DFT results

alpha-quartz SiO2, (Mg_Si + H_i) complex, spin magnetic moments of 0 and 1 μB in charge states +1 and 0, respectively, metastable in charge state +1 by hybrid DFT (HSE06) (remark: it has rearranged away from the named sites; a lower electronic state was found; one vibration describes it poorly; such barriers missed their lab check, and real ones can be far lower) → classical hole capture barrier at charge 0 from the configuration coordinate diagram 0.71 eV
L12 Pt3Sn [Pm-3m] by DFT (r2SCAN) (remark: the lattice has imaginary phonons at 295 K in one or more functionals) → cell parameter a 4.026 angstrom [experiment: a = 4.01 Å (L1_2, 298 K)]
InP [F-43m], uniaxial tension along [111] superimposed on a constant hydrostatic tensile stress of 2 GPa, other stress components relaxed, stress and strain relative to the hydrostatic state by DFT (r2SCAN) → transverse strain ε_⊥ orthogonal to [1-10] and the load under an applied tensile strain of 15% -1.5 %, transverse strain ε_⊥ orthogonal to [1-10] and the load under an applied tensile strain of 16.2% -1.4 %, transverse strain ε_⊥ orthogonal to [1-10] and the load under an applied tensile strain of 17.5% -1.3 %
ZnO, N_i, spin magnetic moments of 2 and 1 μB in charge states +1 and 0, respectively by DD-r²SCAN → ΔQ (+1/0) 2.60 amu^½ Å, peak atomic displacement for the +1/0 charge-state pair 0.15 angstrom
bare (100) face of TiN, reaction Hf(NMe2)4 → C8H23HfN4* + H* (by C-H scission, on the surface's metal atoms; Hf(NMe2)4 = tetrakis(dimethylamido)hafnium) at a full inhibitor layer of acetic acid (bound by AcOH → C2H3O2* + ½ H2; 5.6 per nm²), 1.78 nm² supercell by r²SCAN+rVV10 (remark: not checked against measurements; from a constrained structure, not a true saddle; its electronic state is in doubt) → surface reaction barrier starting from the adsorbed state 3.13 eV
gaseous InCl2(NH2)⁻, doublet, anion of: amidodichloroindium by ωB97X-D3(BJ) → ZPE correction 0.710 eV, lowest harmonic wavenumber ν̃_min 76 cm^-1, harmonic wavenumber of the highest-frequency mode 3590 cm^-1
Al3O3N in non-crystalline form, reaction Al-N + H2O → Al-OH + H-N of one molecule with one Al-N bond, at a representative 1.78 Å Al–N bond, with the attacked Al coordinated by 2 O and 2 N, and the leaving N by 4 Al at 94°, 110° and 116° to that bond by PBE0-D3(BJ) on r²SCAN+rVV10 geometries (remark: a learned potential made the glass; the attacked bond doesn't fully break; a higher saddle may lie on the way) → theoretical band gap E_g at Γ for the transition structure 5.49 eV
amorphous InGaZnO_x (In/Ga/Zn molar ratio 4/2/3), O atom (bonded to 2 In and 2 Zn at 1.90 to 2.27 Å), pristine, quenched model 1 by HSE06 on r²SCAN geometries (remark: such values missed their lab check; a learned potential made the glass; the sign means little, as η is near 1) → NQCC C_Q for ¹⁷O -1.34 MHz
BaNb4O6 [P4/mmm], r2SCAN-relaxed structure by LAK → ballistic-limit conductance per cross-sectional area, current crossing the (001) plane 0.240 ×10¹⁵ S/m², ballistic-limit conductance per cross-sectional area, current crossing the (100) plane 0.314 ×10¹⁵ S/m², ballistic-limit conductance per cross-sectional area, current crossing the (110) plane 0.272 ×10¹⁵ S/m², ballistic-limit conductance per cross-sectional area, current crossing the (101) plane 0.315 ×10¹⁵ S/m², ballistic-limit conductance per cross-sectional area, current crossing the (111) plane 0.289 ×10¹⁵ S/m²
aqueous cleavage of the Ti-N bond of Ti(OOH)(OH)2-NHTi(OH)3 (a cluster model of titanium nitride in peroxide) by HF2⁻, 3 additional explicit H₂O, etchant at 1 mol L⁻¹, path starting with binding of the new group at the metal center by ωB97M-V/SMD//B3LYP-D4 (remark: this method missed its lab check; the change with temperature is unreliable; the metal has fewer neighbors than in many solids, so may react far more easily than its film; the metal may hold too few waters; ωB97M-V's barriers on metals are below measured ones; forms with a further bridge, which can be much lower, were left out) → ΔG‡(80 °C, largest rise from reactants or any earlier minimum) 35.1 kJ mol⁻¹, base-10 logarithm of the per-bond Eyring rate in s⁻¹ at 80 °C and an etchant concentration of 1 mol L⁻¹ 7.7
an isolated pair of neutral Sr and Rh atoms, lowest electronic state found, spin-unrestricted by scalar-relativistic r²SCAN → total spin squared ⟨S²⟩ at an interatomic distance of 2.2 Å 0.76
amorphous InGaZnO4 of low density (5.53 g/cm³), O atom (bonded to 2 In and 1 Zn; 2.66 Å from the defect) at interstitial H (charge -1; as H on metal; nearest metals Zn at 1.8 Å, In at 1.9 Å, Ga at 2.6 Å, Zn at 2.7 Å and Ga at 3.4 Å) by DFT (r2SCAN) (remark: such values missed their lab check; a learned potential made the glass; usually not the lowest form at this charge) → NQCC C_Q for ¹⁷O 3.91 MHz, EFG asymmetry parameter η 0.89